Sr3IrN3 (space group P63/m, hexagonal) by TM → density of states N(E) averaged over approximately E_F ± 0.4 eV 0.635 states/eV per atom
Zr4GeSi (space group P4/mcc), (101) surface, 6.2 Å film by HISS → calculated E_gap 0.00 eV
MgSnGe2O6 (space group C2/c, monoclinic) by DFT-HSE06 → min. internuclear distance 1.715 Å
TaIr (space group Pmma, orthorhombic) by DFT (LDA) → density of states N(E) averaged over approximately E_F ± 0.4 eV 0.780 states/eV per atom
LiMgInO3 (space group Imm2), (010) surface, 10.7 Å film by DFT-PBEsol → γ_surf 0.92 J/m2
Rb3CrF6 (space group Fm-3m) by DFT-r2SCAN → ΔH_f -3.11 eV per atom
TiPdIn (space group P-62m, hexagonal) by DFT-PBEsol (remark: without LO-TO splitting) → highest optical phonon frequency at Γ 230 cm^-1
YbMgGe (space group Pnma, orthorhombic), neutral ytterbium monovacancy (VYb), 24-atom cell by HSEsol → density of states N(E) averaged over approximately E_F ± 0.4 eV 0.403 states/eV per atom
La4AsTe3 (space group R-3m, rhombohedral) by PET-MAD-S 1.6 (machine-learned potential) → lowest zone-center optical phonon frequency (negative if imaginary) 51.33 cm^-1
aluminium monoxycarbide (space group I-42d, tetragonal) by DFT-r2SCAN → average electron effective mass 0.38 m_e
Mg2GeSi2O8(0 0 1) (space group C2/m, monoclinic), 22.9 Å film by optB88-vdW → ionization potential (IP) 6.73 eV
Sr3Mg9Zn2 (space group Immm), neutral Sr vacancy (17-fold site), 42-atom cell, from the pure elements by AM05 (remark: doubtful: it includes the strain energy of another functional's geometry) → defect formation enthalpy ΔH_f 1.71 eV